DFT results

DFT (r2SCAN) run on rock salt thorium(IV) carbide (Fm-3m, no. 225) (remark: without LO-TO splitting) finished: maximum zone-center phonon frequency (no LO-TO splitting) = 115 cm^-1
DFT (PBEsol) run on IrSn2 intermetallic (Fm-3m, no. 225), at 1 GPa (remark: without LO-TO splitting) finished: maximum zone-center phonon frequency (no LO-TO splitting) = 155 cm^-1